Simulation summary

Compound; Space group; Case; Theory; Remark; Result
PtPdSi4; #166; -; r2SCAN; -; "lattice parameter a 4.080 Å; c lattice constant 19.96 Å; ρ_calc 7.165 g/cc; mean nearest-neighbour (NN) spacing 2.493 Å; smallest interatomic separation 2.490 Å"
HfIrCoAl; I-4m2; -; r2SCAN; -; "lattice parameter a 4.376 Å; c lattice constant 6.190 Å; ρ_calc 12.79 g/cc; mean nearest-neighbour (NN) spacing 2.680 Å; average distance from Al to its 8 nearest neighbors 2.680 Å"
Li3RuO4; #13; -; HSE06; -; "lattice parameter a 5.100 Å; b 5.842 Å; c lattice constant 5.070 Å"
Pb2SnS2Se; #164; arsenic substitutional on selenium, 1 of 4 replaced; r2SCAN; -; "lattice parameter a 4.199 Å; c lattice constant 10.39 Å; average distance from the dopant site to its 6 nearest neighbors 2.972 Å; per-atom volume change ΔV/V0 -1.605 %"
FeCo5; #189; palladium substitutional on cobalt (next to 10 Co and 2 Fe), 1 of 30 replaced; PBEsol; -; "lattice parameter a 4.284 Å; c lattice constant 4.020 Å; average distance from the dopant site to its 12 nearest neighbors 2.515 Å; per-atom volume change ΔV/V0 1.388 %"
zinc metasilicate; #72; platinum substitutional on zinc, 1 of 8 replaced; PBEsol; -; "lattice parameter a 9.711 Å; b 10.03 Å; c lattice constant 5.522 Å; average distance from the dopant site to its 4 nearest neighbors 2.044 Å; per-atom volume change ΔV/V0 -4.012 %"
Sn3Si2; Cm; Ge substituting for Si (next to 1 Si and 3 Sn), 1 in 12; r2SCAN; -; "lattice parameter a 7.453 Å; b 21.74 Å; c lattice constant 4.312 Å; average distance from the dopant site to its 4 nearest neighbors 2.598 Å; per-atom volume change ΔV/V0 0.413 %"
Mn2Ni3Ge; R-3m; -; r2SCAN; -; "lattice parameter a 4.831 Å; c lattice constant 11.22 Å"
BaLaF5; C2/c; -; r2SCAN; -; "lattice parameter a 4.532 Å; b 16.77 Å; c lattice constant 6.095 Å"
Ga2AlP2As; Pmm2; In substituting for Al (next to 2 As and 2 P), 1 in 4; r2SCAN; -; "lattice parameter a 3.935 Å; b 3.932 Å; c lattice constant 16.70 Å; average distance from the dopant site to its 4 nearest neighbors 2.552 Å; per-atom volume change ΔV/V0 1.881 %"
NiGaAlO4; #74; -; r2SCAN; not the ground state; "lattice parameter a 5.696 Å; b 5.791 Å; c lattice constant 8.173 Å"
MgPtSn; #189; -; r2SCAN; -; "lattice parameter a 7.389 Å; c lattice constant 3.648 Å; ρ_calc 9.765 g/cc; mean nearest-neighbour (NN) spacing 2.766 Å; smallest interatomic separation 2.697 Å"